First-principles data

revPBE run on NbWIr6 intermetallic [P-6m2], +2% [0001] uniaxial strain finished: density of states within about 0.2 eV of the Fermi level = 0.473 states/eV per atom
r2SCAN run on TiCoNiAl [P4mm] finished: density of states within about 0.2 eV of the Fermi level = 0.452 states/eV per atom, mean Fermi velocity = 4.124 10⁵ m/s, spin polarisation near the Fermi level = 39.94 %, largest spin moment on one atom = 1.251 μB